Relaxed structures from a DFT study of N in place of O at the head-to-tail 90° domain wall on (101) in tetragonal PbTiO3

They can include metastable forms and reference structures, such as a clean host or a free molecule. Learned potentials proposed many of the starting structures, and made any amorphous part.

The defect with the wall at one place (NO155Pb52Ti52, charge -1), relaxed in r2SCAN+rVV10:
260
Lattice="5.7218 7.7498 0 -5.7218 7.7498 0 2.3966 -0.0001 37.0891" pbc="T T T"
O 1.126 1.938 0.373
O -1.722 5.813 0.428
O 1.126 5.813 0.373
O 4 5.813 0.428
O -1.722 9.688 0.428
O 1.126 9.688 0.373
O 4 9.688 0.428
O 1.126 13.563 0.373
O -0.274 3.875 1.797
O -0.274 7.75 1.796
O 5.447 7.75 1.796
O -0.275 11.625 1.796
Ti -0.466 1.938 2.061
Ti -0.466 5.813 2.061
Ti -0.466 9.688 2.061
Ti -0.466 13.563 2.061
Pb 2.295 3.876 2.196
Pb -3.427 7.751 2.196
Pb 2.294 7.751 2.196
Pb 2.295 11.626 2.196
O 1.074 1.938 3.233
O -1.788 5.813 3.246
O 1.074 5.813 3.233
O 3.933 5.813 3.246
O -1.788 9.688 3.246
O 1.074 9.688 3.233
O 3.934 9.688 3.246
O 1.074 13.563 3.233
O 2.388 3.875 4.65
O -3.334 7.75 4.65
O 2.388 7.751 4.65
O 2.388 11.625 4.65
Ti -3.578 5.813 4.929
Ti 2.144 5.813 4.929
Ti -3.578 9.688 4.929
Ti 2.144 9.688 4.929
Pb -0.832 7.751 5.05
Pb -0.832 3.876 5.05
Pb 4.89 7.751 5.051
Pb -0.832 11.626 5.051
O 0.83 1.938 6.098
O -2.022 5.813 6.094
O 0.829 5.813 6.097
O 3.7 5.813 6.094
O -2.022 9.688 6.094
O 0.829 9.688 6.098
O 3.7 9.688 6.094
O 0.83 13.563 6.098
O -0.72 3.875 7.517
O -0.72 7.75 7.517
O 5.001 7.75 7.518
O -0.72 11.626 7.517
Ti -0.969 5.813 7.795
Ti 4.753 5.813 7.795
Ti -0.968 9.687 7.795
Ti 4.753 9.688 7.795
Pb 1.778 3.874 7.925
Pb -3.944 7.75 7.929
Pb 1.778 7.751 7.925
Pb 1.778 11.627 7.929
O 0.592 1.937 8.956
O -2.281 5.813 8.964
O 0.594 5.813 8.952
O 3.438 5.813 8.962
O -2.282 9.688 8.963
O 0.592 9.689 8.956
O 3.439 9.688 8.964
O 0.592 13.563 8.958
O 1.886 3.875 10.379
O -3.835 7.75 10.384
O 1.886 7.751 10.379
O 1.887 11.626 10.384
Ti 1.642 1.939 10.665
Ti 1.642 5.813 10.659
Ti 1.642 9.688 10.665
Ti 1.641 13.563 10.669
Pb -1.333 3.877 10.802
Pb -1.334 7.749 10.802
Pb 4.389 7.754 10.794
Pb -1.333 11.621 10.794
O 0.324 1.934 11.829
O -2.525 5.813 11.824
O 0.321 5.813 11.818
O 3.2 5.813 11.818
O -2.523 9.691 11.823
O 0.325 9.692 11.828
O 3.199 9.685 11.824
O 0.323 13.564 11.834
O 4.495 7.747 13.244
O -1.226 11.629 13.243
O -1.236 3.871 13.252
O -1.236 7.756 13.251
Ti -1.47 5.814 13.545
Ti 4.257 5.813 13.523
Ti -1.474 9.693 13.54
Ti 4.248 9.684 13.54
Pb 1.268 3.889 13.671
Pb 1.267 7.738 13.67
Pb -4.445 7.761 13.668
Pb 1.277 11.616 13.667
O 0.083 1.924 14.694
O -2.789 5.814 14.717
O 0.079 5.814 14.662
O 2.928 5.813 14.679
O -2.795 9.685 14.698
O 0.084 9.703 14.693
O 2.927 9.693 14.699
O 0.086 13.563 14.701
O 1.35 3.866 16.096
O -4.318 7.755 16.129
O 1.348 7.761 16.096
O 1.404 11.622 16.128
Ti 1.147 1.939 16.407
Ti 1.163 5.814 16.45
Ti 1.148 9.687 16.406
Ti 1.171 13.563 16.392
Pb 3.854 3.941 16.545
Pb 3.855 7.686 16.544
Pb -1.816 7.764 16.524
Pb 3.906 11.614 16.524
O -0.164 1.951 17.585
O -3.008 5.814 17.567
O -0.216 5.814 17.586
N 2.692 5.814 17.61
O -3.02 9.719 17.583
O -0.164 9.676 17.584
O 2.702 9.658 17.582
O -0.129 13.564 17.587
O 4.073 3.867 19.041
O -1.697 7.757 18.983
O 4.075 7.761 19.041
O 4.025 11.621 18.983
Ti -1.884 5.813 19.243
Ti 3.766 5.814 19.231
Pb 0.848 3.884 19.34
Pb 0.849 7.741 19.339
Pb 6.552 7.724 19.347
Ti -1.893 9.691 19.27
Ti 3.829 9.685 19.27
Pb 0.828 11.651 19.346
O -0.35 5.814 20.401
O 5.434 5.814 20.418
O -0.352 9.673 20.42
O 5.371 9.708 20.421
O 2.5 1.952 20.469
O 2.49 5.816 20.508
O 2.5 9.674 20.469
O 2.517 13.564 20.454
O 1.011 3.881 21.827
O 1.007 7.747 21.828
O 6.736 7.76 21.824
O 1.016 11.618 21.823
Ti 0.991 13.562 22.048
Ti 1.017 1.942 22.067
Ti 1.038 5.812 22.073
Ti 1.018 9.682 22.067
Pb 3.872 3.859 22.169
Pb -1.864 7.723 22.175
Pb 3.872 7.757 22.168
Pb 3.856 11.649 22.174
O 2.428 1.948 23.247
O 2.428 9.68 23.247
O 2.433 13.564 23.228
O -0.449 5.813 23.251
O 2.422 5.816 23.271
O 5.278 5.813 23.256
O -0.442 9.694 23.258
O 5.281 9.687 23.259
O 3.898 3.876 24.649
O -1.825 7.751 24.644
O 3.9 7.75 24.649
O 3.895 11.625 24.645
Ti -1.585 5.812 24.893
Ti 4.131 5.812 24.901
Ti -1.586 9.688 24.897
Ti 4.135 9.687 24.896
Pb 1.39 3.871 25.006
Pb 7.112 7.744 25.001
Pb 1.39 7.753 25.006
Pb 1.39 11.63 25.001
O 2.574 1.938 26.081
O -0.284 5.813 26.092
O 2.578 5.814 26.088
O 5.439 5.813 26.094
O -0.285 9.686 26.096
O 2.574 9.688 26.081
O 5.437 9.69 26.095
O 2.573 13.563 26.077
O 1.262 3.875 27.504
O 1.262 7.75 27.505
O 6.983 7.75 27.501
O 1.262 11.626 27.501
Ti 1.524 1.937 27.753
Ti 1.524 5.813 27.756
Ti 1.524 9.688 27.752
Ti 1.523 13.563 27.752
Pb 4.507 3.875 27.867
Pb -1.215 7.75 27.867
Pb 4.507 7.751 27.866
Pb 4.507 11.625 27.866
O 2.825 1.937 28.942
O -0.048 5.813 28.932
O 2.825 5.813 28.946
O 5.675 5.813 28.931
O -0.047 9.689 28.932
O 2.825 9.689 28.942
O 5.675 9.687 28.931
O 2.825 13.563 28.941
O 4.375 3.875 30.358
O -1.347 7.75 30.358
O 4.375 7.75 30.358
O 4.375 11.625 30.358
Ti -1.086 5.812 30.612
Ti 4.636 5.813 30.612
Ti -1.086 9.688 30.612
Ti 4.636 9.688 30.612
Pb 1.898 3.875 30.727
Pb 7.619 7.75 30.726
Pb 1.898 7.751 30.726
Pb 1.897 11.625 30.726
O 3.065 1.938 31.787
O 0.222 5.812 31.795
O 3.065 5.813 31.787
O 5.943 5.813 31.795
O 0.222 9.687 31.795
O 3.065 9.688 31.786
O 5.943 9.688 31.795
O 3.065 13.563 31.786
O 1.768 3.875 33.213
O 1.768 7.75 33.213
O 7.49 7.75 33.212
O 1.768 11.625 33.212
Ti 2.013 1.938 33.473
Ti 2.014 5.813 33.473
Ti 2.013 9.688 33.472
Ti 2.013 13.562 33.472
Pb 5.001 3.875 33.582
Pb -0.721 7.75 33.582
Pb 5.001 7.75 33.582
Pb 5.001 11.625 33.583
O 0.451 5.813 34.639
O 6.173 5.813 34.639
O 0.451 9.688 34.639
O 6.173 9.688 34.639
O 3.331 1.938 34.655
O 3.33 5.813 34.655
O 3.33 9.688 34.655
O 3.33 13.562 34.655
O 4.857 3.875 36.049
O -0.864 7.75 36.049
O 4.857 7.75 36.049
O 4.858 11.625 36.049
Ti -0.69 5.813 36.328
Ti 5.031 5.813 36.328
Ti -0.691 9.688 36.328
Ti 5.031 9.688 36.328
Pb 2.285 3.875 36.416
Pb 2.284 7.75 36.416
Pb 8.006 7.75 36.417
Pb 2.284 11.626 36.416

The defect with the wall at one place (NO155Pb52Ti52, charge -1), relaxed in r2SCAN+rVV10:
260
Lattice="5.7218 7.7498 0 -5.7218 7.7498 0 2.1353 -0.0001 37.0891" pbc="T T T"
O 1.119 1.938 0.372
O -1.729 5.813 0.428
O 1.119 5.813 0.372
O 3.993 5.813 0.427
O -1.729 9.688 0.428
O 1.12 9.688 0.372
O 3.993 9.688 0.428
O 1.12 13.562 0.372
O -0.281 3.875 1.796
O -0.281 7.75 1.796
O 5.441 7.75 1.796
O -0.281 11.625 1.796
Ti -0.473 1.938 2.058
Ti -0.473 5.813 2.057
Ti -0.473 9.688 2.057
Ti -0.473 13.563 2.058
Pb 2.287 3.876 2.191
Pb -3.436 7.751 2.191
Pb 2.286 7.751 2.191
Pb 2.287 11.626 2.191
O 1.067 1.938 3.231
O -1.795 5.813 3.245
O 1.067 5.813 3.231
O 3.927 5.813 3.245
O -1.795 9.688 3.245
O 1.067 9.688 3.231
O 3.927 9.688 3.245
O 1.067 13.563 3.231
O 2.381 3.875 4.649
O -3.34 7.75 4.649
O 2.381 7.75 4.649
O 2.381 11.625 4.648
Ti -3.585 5.813 4.925
Ti 2.137 5.813 4.925
Ti -3.585 9.688 4.925
Ti 2.136 9.688 4.925
Pb -0.839 3.876 5.045
Pb -0.839 7.751 5.044
Pb 4.882 7.751 5.045
Pb -0.839 11.626 5.045
O 0.823 1.938 6.095
O -2.029 5.813 6.091
O 0.822 5.813 6.094
O 3.693 5.813 6.091
O -2.029 9.688 6.091
O 0.823 9.688 6.095
O 3.693 9.688 6.092
O 0.823 13.563 6.096
O -0.726 3.875 7.514
O -0.726 7.75 7.514
O 4.995 7.75 7.515
O -0.727 11.625 7.515
Ti -0.976 1.938 7.79
Ti -0.976 5.813 7.789
Ti -0.975 9.687 7.789
Ti -0.976 13.563 7.79
Pb 1.771 3.874 7.919
Pb -3.95 7.75 7.923
Pb 1.772 7.751 7.919
Pb 1.772 11.627 7.923
O 0.588 5.813 8.949
O 0.586 1.937 8.953
O -2.287 5.813 8.96
O 3.432 5.813 8.958
O -2.288 9.687 8.96
O 0.586 9.689 8.952
O 3.433 9.688 8.96
O 0.585 13.563 8.955
O 1.881 3.875 10.375
O -3.84 7.75 10.38
O 1.881 7.751 10.375
O 1.882 11.626 10.38
Ti 1.636 1.938 10.659
Ti 1.636 5.813 10.652
Ti 1.636 9.687 10.658
Ti 1.635 13.563 10.663
Pb -1.339 3.877 10.795
Pb -1.339 7.749 10.794
Pb 4.384 7.755 10.786
Pb -1.338 11.621 10.785
O 0.32 1.933 11.825
O -2.529 5.813 11.819
O 0.317 5.813 11.814
O 3.196 5.813 11.812
O -2.527 9.691 11.818
O 0.32 9.692 11.823
O 3.194 9.685 11.818
O 0.319 13.563 11.83
O -1.239 3.87 13.247
O 4.491 7.747 13.238
O -1.239 7.756 13.246
O -1.23 11.629 13.237
Ti -1.475 5.814 13.537
Ti 4.252 5.813 13.513
Ti -1.479 9.693 13.531
Ti 4.242 9.684 13.532
Pb 1.263 3.889 13.664
Pb 1.263 7.738 13.662
Pb -4.45 7.76 13.661
Pb 1.273 11.616 13.66
O 0.078 1.923 14.69
O -2.791 5.814 14.71
O 0.074 5.814 14.657
O 2.925 5.812 14.67
O -2.799 9.684 14.691
O 0.079 9.704 14.688
O 2.922 9.694 14.691
O 0.081 13.563 14.698
O 1.344 3.865 16.09
O -4.321 7.754 16.123
O 1.343 7.762 16.089
O 1.402 11.623 16.123
Ti 1.136 1.939 16.397
Ti 1.15 5.814 16.442
Ti 1.137 9.688 16.396
Ti 1.161 13.563 16.385
Pb -1.823 3.864 16.514
Pb 3.845 3.946 16.537
Pb 3.847 7.681 16.536
Pb -1.823 7.764 16.514
O -0.166 1.949 17.581
O -3.011 5.814 17.558
O -0.22 5.814 17.584
N 2.683 5.814 17.594
O -3.025 9.715 17.574
O -0.165 9.678 17.579
O 2.698 9.661 17.573
O -0.132 13.564 17.583
O -1.705 3.871 18.981
O -1.705 7.757 18.982
O 4.059 7.761 19.039
O -1.665 11.617 19.039
Ti -1.922 5.814 19.231
Ti 3.726 5.814 19.224
Pb 0.805 3.886 19.347
Pb 0.805 7.74 19.346
Ti -1.934 9.692 19.254
Ti 3.788 9.684 19.253
Pb 6.509 7.73 19.356
Pb 0.786 11.645 19.355
O 2.478 1.948 20.448
O -0.371 5.814 20.415
O 5.397 5.814 20.429
O -0.371 9.673 20.429
O 2.478 9.678 20.447
O 5.351 9.705 20.43
O 2.493 13.564 20.433
O 2.459 5.815 20.49
O 0.959 3.879 21.838
O 0.957 7.749 21.839
O 6.683 7.757 21.837
O 0.962 11.62 21.836
Ti 0.772 1.94 22.095
Ti 0.788 5.813 22.096
Ti 0.772 9.686 22.095
Ti 0.755 13.563 22.081
Pb 3.508 3.872 22.159
Pb -2.216 7.736 22.165
Pb 3.509 7.751 22.158
Pb 3.506 11.639 22.164
O 2.285 1.945 23.243
O 2.285 9.683 23.243
O 2.293 13.563 23.231
O -0.587 5.813 23.292
O 2.278 5.814 23.262
O 5.13 5.813 23.297
O -0.585 9.691 23.3
O 5.137 9.688 23.3
O 3.677 3.876 24.668
O -2.046 7.751 24.661
O 3.678 7.75 24.667
O 3.675 11.625 24.661
Ti -1.843 5.813 24.895
Ti 3.876 5.813 24.903
Ti -1.844 9.689 24.9
Ti 3.878 9.687 24.899
Pb 1.125 3.874 25.021
Pb 6.849 7.748 25.019
Pb 1.126 7.75 25.02
Pb 1.127 11.627 25.019
O 2.326 1.937 26.086
O -0.534 5.813 26.104
O 2.329 5.813 26.092
O 5.189 5.813 26.109
O -0.536 9.687 26.109
O 2.326 9.689 26.086
O 5.186 9.689 26.108
O 2.327 13.563 26.083
O 1.007 3.875 27.505
O 1.007 7.75 27.506
O 6.728 7.75 27.503
O 1.007 11.626 27.503
Ti 1.263 1.938 27.758
Ti 1.264 5.813 27.76
Ti 1.263 9.688 27.757
Ti 1.263 13.563 27.756
Pb 4.247 3.875 27.86
Pb -1.475 7.75 27.86
Pb 4.247 7.751 27.86
Pb 4.247 11.625 27.859
O 2.566 1.938 28.946
O -0.305 5.813 28.936
O 2.566 5.813 28.949
O 5.419 5.813 28.937
O -0.304 9.688 28.937
O 2.566 9.688 28.945
O 5.418 9.687 28.937
O 2.566 13.563 28.944
O 4.112 3.875 30.362
O -1.61 7.75 30.361
O 4.112 7.75 30.362
O 4.112 11.625 30.361
Ti -1.348 5.813 30.612
Ti 4.373 5.813 30.613
Ti -1.348 9.688 30.613
Ti 4.374 9.688 30.613
Pb 1.637 3.875 30.727
Pb 7.358 7.75 30.726
Pb 1.637 7.751 30.726
Pb 1.636 11.625 30.726
O 2.801 1.938 31.788
O -0.043 5.812 31.798
O 2.801 5.813 31.789
O 5.679 5.813 31.799
O -0.043 9.687 31.798
O 2.801 9.688 31.788
O 5.679 9.688 31.799
O 2.801 13.563 31.788
O 1.502 3.875 33.215
O 1.502 7.75 33.215
O 7.224 7.75 33.214
O 1.502 11.625 33.214
Ti 1.748 1.938 33.472
Ti 1.748 5.813 33.472
Ti 1.748 9.688 33.472
Ti 1.747 13.562 33.472
Pb 4.736 3.875 33.579
Pb -0.986 7.75 33.579
Pb 4.736 7.75 33.579
Pb 4.736 11.625 33.579
O 0.184 5.813 34.639
O 5.906 5.813 34.639
O 0.184 9.688 34.639
O 5.906 9.688 34.639
O 3.064 1.938 34.656
O 3.064 5.813 34.656
O 3.064 9.688 34.656
O 3.064 13.562 34.656
O 4.589 3.875 36.049
O -1.132 7.75 36.049
O 4.589 7.75 36.049
O 4.59 11.625 36.049
Ti -0.958 5.813 36.326
Ti 4.763 5.813 36.326
Ti -0.958 9.688 36.326
Ti 4.763 9.688 36.326
Pb 2.018 3.875 36.413
Pb 7.74 7.75 36.413
Pb 2.018 7.75 36.413
Pb 2.018 11.626 36.413

The defect with the wall at one place (NO155Pb52Ti52, charge -1), relaxed in r2SCAN+rVV10:
260
Lattice="5.7218 7.7498 0 -5.7218 7.7498 0 3.587 -0.0001 37.0891" pbc="T T T"
O -1.314 1.938 0.439
O -4.187 5.813 0.384
O -1.314 5.813 0.439
O 1.534 5.813 0.384
O -4.188 9.688 0.384
O -1.314 9.688 0.439
O 1.534 9.688 0.384
O -1.314 13.563 0.439
O 0.135 3.875 1.806
O 0.135 7.75 1.806
O 5.857 7.75 1.806
O 0.135 11.625 1.806
Ti -0.057 1.938 2.068
Ti -0.057 5.813 2.068
Ti -0.057 9.688 2.068
Ti -0.057 13.563 2.068
Pb 2.702 3.876 2.202
Pb -3.02 7.75 2.202
Pb 2.702 7.751 2.202
Pb 2.702 11.626 2.202
O 1.483 1.938 3.242
O 1.483 5.813 3.241
O 1.483 9.688 3.242
O 1.483 13.563 3.242
O -1.379 5.813 3.255
O 4.342 5.813 3.255
O -1.379 9.688 3.255
O 4.343 9.688 3.255
O 2.797 3.875 4.658
O -2.924 7.75 4.658
O 2.797 7.75 4.658
O 2.797 11.625 4.659
Ti -3.169 5.813 4.936
Ti 2.553 5.813 4.935
Ti -3.169 9.688 4.936
Ti 2.552 9.688 4.936
Pb -0.425 3.876 5.054
Pb -0.425 7.75 5.054
Pb 5.297 7.751 5.055
Pb -0.425 11.625 5.055
O 1.239 1.938 6.106
O -1.612 5.813 6.099
O 1.239 5.813 6.105
O 4.11 5.813 6.1
O -1.612 9.688 6.101
O 1.239 9.688 6.106
O 4.11 9.687 6.101
O 1.239 13.563 6.107
O -0.313 3.875 7.523
O -0.313 7.751 7.523
O 5.41 7.75 7.524
O -0.312 11.626 7.524
Ti -0.56 1.938 7.801
Ti -0.561 5.813 7.8
Ti -0.56 9.688 7.801
Ti -0.561 13.563 7.8
Pb 2.182 3.875 7.929
Pb -3.54 7.751 7.932
Pb 2.182 7.751 7.929
Pb 2.182 11.625 7.932
O 1 1.938 8.963
O -1.878 5.813 8.966
O 1 5.813 8.96
O 3.844 5.813 8.967
O -1.876 9.688 8.969
O 1 9.688 8.963
O 3.845 9.688 8.969
O 0.998 13.563 8.966
O 2.294 3.876 10.385
O 2.294 7.75 10.385
O -3.429 7.751 10.39
O 2.292 11.625 10.39
Ti 2.059 1.939 10.674
Ti 2.058 5.813 10.668
Ti 2.059 9.687 10.673
Ti 2.056 13.563 10.673
Pb -0.923 3.873 10.791
Pb -0.923 7.753 10.791
Pb 4.798 7.754 10.79
Pb -0.924 11.622 10.79
O 0.733 1.939 11.838
O -2.111 5.813 11.814
O 0.728 5.813 11.829
O 3.614 5.813 11.822
O -2.109 9.694 11.825
O 0.733 9.687 11.838
O 3.612 9.681 11.826
O 0.735 13.563 11.848
O -0.803 3.871 13.232
O 4.938 7.749 13.237
O -0.803 7.755 13.232
O -0.784 11.626 13.236
Ti -0.966 5.813 13.523
Ti 4.778 5.813 13.522
Ti -0.953 9.688 13.537
Ti 4.769 9.688 13.537
Pb 1.799 3.885 13.649
Pb 1.799 7.741 13.649
Pb -3.926 7.758 13.649
Pb 1.796 11.618 13.649
O 0.524 5.813 14.633
O 0.558 1.945 14.655
O -2.33 5.813 14.712
O 3.41 5.813 14.705
O -2.316 9.694 14.717
O 0.559 9.681 14.655
O 3.406 9.682 14.717
O 0.544 13.563 14.675
O 1.956 3.863 16.081
O -3.731 7.751 16.092
O 1.956 7.763 16.081
O 1.991 11.625 16.092
Ti 2.136 1.927 16.371
Ti 2.215 5.813 16.4
Ti 2.136 9.699 16.371
Ti 2.159 13.563 16.365
Pb -0.593 3.885 16.488
Pb -0.593 7.741 16.488
Pb 5.017 7.689 16.519
Pb -0.704 11.687 16.518
O -2.233 5.813 17.548
O 0.597 5.813 17.544
O -2.245 9.717 17.548
O 3.476 9.659 17.549
O 0.629 1.954 17.556
N 3.546 5.813 17.598
O 0.629 9.672 17.555
O 0.66 13.563 17.557
O -0.715 3.878 18.956
O -0.715 7.748 18.956
O 5.047 7.767 18.987
O -0.675 11.609 18.987
Ti -0.455 5.813 19.207
Ti 5.247 5.813 19.203
Ti -0.447 9.68 19.229
Ti 5.275 9.697 19.229
Pb 2.538 3.925 19.276
Pb -3.212 7.746 19.329
Pb 2.538 7.703 19.277
Pb 2.51 11.63 19.33
O 0.85 1.946 20.422
O -2.024 5.813 20.393
O 0.859 5.813 20.391
O 3.725 5.813 20.438
O -2.011 9.678 20.403
O 0.85 9.681 20.422
O 3.711 9.698 20.404
O 0.856 13.563 20.404
O 2.39 3.88 21.841
O 2.39 7.747 21.842
O -3.343 7.751 21.817
O 2.379 11.625 21.817
Ti 2.653 1.95 22.055
Ti 2.655 5.813 22.083
Ti 2.653 9.676 22.056
Ti 2.642 13.563 22.058
Pb -0.088 3.874 22.176
Pb 5.635 7.746 22.165
Pb -0.088 7.753 22.176
Pb -0.087 11.63 22.166
O 1.072 1.937 23.247
O 1.068 5.813 23.248
O 1.072 9.69 23.247
O 1.07 13.563 23.247
O -1.783 5.814 23.256
O 3.946 5.813 23.285
O -1.778 9.684 23.259
O 3.944 9.692 23.26
O -0.237 3.876 24.671
O -0.237 7.75 24.671
O 5.485 7.751 24.677
O -0.236 11.625 24.677
Ti 0.028 5.813 24.918
Ti 5.748 5.813 24.917
Ti 0.031 9.69 24.913
Ti 5.753 9.686 24.913
Pb 3.012 3.873 25.026
Pb -2.711 7.752 25.021
Pb 3.012 7.753 25.027
Pb 3.01 11.624 25.021
O 1.328 1.939 26.108
O -1.547 5.813 26.096
O 1.327 5.813 26.109
O 4.177 5.813 26.104
O -1.547 9.686 26.097
O 1.328 9.688 26.108
O 4.175 9.69 26.097
O 1.327 13.563 26.108
O 2.87 3.875 27.525
O -2.853 7.75 27.522
O 2.87 7.751 27.526
O 2.868 11.626 27.522
Ti 3.134 1.937 27.768
Ti 3.135 5.813 27.771
Ti 3.134 9.689 27.768
Ti 3.133 13.563 27.768
Pb 0.394 3.875 27.882
Pb 0.394 7.751 27.882
Pb 6.116 7.75 27.88
Pb 0.394 11.626 27.881
O 1.559 1.937 28.947
O 1.558 5.813 28.948
O 1.559 9.689 28.947
O 1.558 13.563 28.947
O -1.289 5.813 28.958
O 4.434 5.813 28.963
O -1.287 9.687 28.959
O 4.434 9.689 28.959
O 0.258 3.875 30.374
O 0.258 7.75 30.374
O 5.979 7.75 30.374
O 0.258 11.625 30.374
Ti 0.519 5.813 30.626
Ti 6.24 5.813 30.625
Ti 0.519 9.688 30.625
Ti 6.241 9.688 30.625
Pb 3.502 3.875 30.738
Pb -2.22 7.75 30.738
Pb 3.502 7.751 30.738
Pb 3.502 11.626 30.738
O 1.826 1.938 31.809
O -1.053 5.813 31.801
O 1.826 5.813 31.81
O 4.669 5.813 31.802
O -1.053 9.688 31.801
O 1.826 9.688 31.81
O 4.669 9.688 31.801
O 1.826 13.563 31.809
O 3.369 3.875 33.226
O -2.353 7.75 33.226
O 3.369 7.75 33.226
O 3.369 11.625 33.226
Ti 3.614 1.938 33.483
Ti 3.614 5.813 33.484
Ti 3.614 9.688 33.483
Ti 3.614 13.563 33.483
Pb 0.88 3.875 33.592
Pb 0.88 7.75 33.592
Pb 6.602 7.75 33.592
Pb 0.88 11.625 33.592
O 2.051 1.938 34.651
O -0.792 5.813 34.667
O 2.051 5.813 34.651
O 4.93 5.813 34.668
O -0.791 9.688 34.667
O 2.051 9.688 34.651
O 4.93 9.688 34.667
O 2.051 13.563 34.651
O 0.734 3.875 36.06
O 0.734 7.75 36.06
O 6.456 7.75 36.06
O 0.734 11.625 36.06
Ti 0.908 5.813 36.337
Ti 6.63 5.813 36.337
Ti 0.908 9.688 36.337
Ti 6.63 9.688 36.337
Pb 3.884 3.875 36.424
Pb -1.838 7.75 36.424
Pb 3.883 7.75 36.424
Pb 3.884 11.625 36.424
